Computed values

Within DD-r2SCAN, Cu on the Si site in α-quartz SiO2 in P3221 (ground-state configuration in each charge state) (remark: a doubtful electronic state; not checked against measurements) is found to have an acceptor level (0/1-) above E_v of 3.38 eV, a linear pressure coefficient of ε(0/-1) − E_VBM of 2 meV/GPa and a shift per unit pressure of the (0/-1) trap depth measured from the conduction band edge, E_C − E_T of 127 meV/GPa. Within DFT-PBEsol, the band of the O-H stretch of weakly hydrogen-bonded OH bonded to two Al (the higher in wavenumber of 2 such; one mode per cell) at the reacting site after the step O-H* + SiMe2(NMe2)2 → O-SiMe2(NMe2)* + HNMe2 on hydroxylated α-Al2O3(0001) (15.3 bridging OH/nm²) (lateral cell size 1.4 nm²) (remark: the product may have lower forms) is found to have an average length of the stretching bonds of 0.967 angstrom. An O atom (bonded to 3 In; 3.11 Å from the defect) at interstitial H (charge -1; as H on metal; nearest metals Ga at 1.6 Å, Zn at 2.1 Å, Ga at 3.2 Å, Zn at 3.4 Å and In at 3.7 Å) in InGaZnO4 (amorphous, low density, 4.75 g/cm³) was studied in HSE06 on r2SCAN geometries (remark: such values missed their lab check; a learned potential made the glass; usually not the lowest form at this charge), where its ¹⁷O C_Q equals 5.42 MHz. Within r2SCAN+rVV10, the band of the umbrella of GeH3 bonded to Si (one mode per cell) at the reacting site after the step GeH4(g) → GeH3* + H* (at two neighbouring top atoms (bare Si and bare Si)) on otherwise H-terminated Si(111) (lateral cell size 1.2 nm²) (remark: not checked against measurements; this method's intensities are noisy on Si and Ge, and weak ones by twofold or more; the product may have lower forms) is found to have an IR intensity per cell with the field normal to the surface of 98 km/mol.